Computed values

[PBEsol] tetragonal CaRuN in P4_2/mmc: bulk modulus = 129 GPa
[PET-MAD-S 1.6 (machine-learned potential)] orthorhombic Ga5P4Sb in Imm2: bulk modulus = 71 GPa
[r²SCAN] BaSrBi10 in C2/m (remark: doubtful: it relaxed to a cell whose proportions differ from the given one's by over 8%): bulk modulus = 29 GPa
[PBEsol] monoclinic Hf4CO in P2/m: bulk modulus = 171 GPa